Simulation summary

orthorhombic Pd2SeS (Cccm, #66) | r2SCAN+rVV10 | E_form: -0.42 eV atom⁻¹
tetragonal Sr2CaSe (P4/nmm, #129) | PBEsol | E_form: -0.97 eV atom⁻¹